{"compound": "LiAgF2", "space_group": "R-3m", "method": "r2SCAN", "m_e* [m₀]": 1.08}
{"compound": "GaScO₃", "space_group": "R32", "system": "P = 8 GPa", "method": "GLLB-SC", "m_e* [m₀]": 0.47}
{"compound": "SnGeSi₄O₁₂", "space_group": "C2", "system": "(001) biaxial strain, ε_∥ = +2%, ε_⊥ = 0", "method": "PBE", "m_e* [m₀]": 0.67}
{"compound": "Sc₃C₂F", "space_group": "P3̄m1", "method": "WC", "m_e* [m₀]": 0.29}